First-principles data

| Formula | Symmetry | Case | Functional | Calculated energy gap [eV] |
|---|---|---|---|---|
| trigonal ordered AlP₀.₅As₀.₅ | P3m1 | - | HSE06 | 2.3 |
| monoclinic Li₂Sc₂STe₃ | C2 | at the lattice parameters of Li₂In₂STe₃ | DD-r2SCANH | 2.9 |
| orthorhombic Sr₃CaAu₄Sb₄ | Fmm2 | - | HSE06 | 0.0 |
| monoclinic Sc₃Se₂S₂ | C2/m | +2% (001) biaxial strain | HISS+SOC | 0.0 |